Calculated properties

compound  space group  case  method  remark  result
PbNa2OTe  P4/mmm  -  r2SCAN+D3(BJ)  -  median energy of optical excitations 2.490 eV
Pb3SSe2  C2/c  -  BEEF-vdW  -  formation energy per atom -0.6 eV/atom
tin lead telluride SnPbTe2  P4/mmm  -  r2SCAN  -  cell volume per atom 34 A^3/atom
beryllium cadmium zinc selenide BeCd2ZnSe4  R3m  -  r2SCAN  -  m_e* 0.14 m0
ordered Ge0.5Si2.5N4  F-43m  +0.8% [111] uniaxial strain  r2SCAN  -  cell volume per atom 9 A^3/atom
Ga5N4Sb  R3m  -  rMS-RPBEl  -  cell volume per atom 14 A^3/atom
W2CrFe intermetallic  Fm-3m  -  r2SCAN  -  DOS within ~0.2 eV of E_F 0.497 states/eV per atom; spin polarization near the Fermi level 7.87 %; highest spin moment of any atom 2.171 μB
Sr2MnO3  Immm  -  HSE06  without LO-TO splitting  highest phonon wavenumber at q = 0 (without LO–TO splitting) 527 cm-1